BaZn3(BO3)2F2 in P-3, No. 147 | DFT (r2SCAN) | electron occupation of the 2p subshell per oxygen atom: 5.1 | DOS-weighted average of E − E_VBM over occupied O 2p states: -3.00 eV | electron occupation of the 2p subshell per fluorine atom: 5.8 | DOS-weighted average of E − E_VBM over occupied F 2p states: -2.80 eV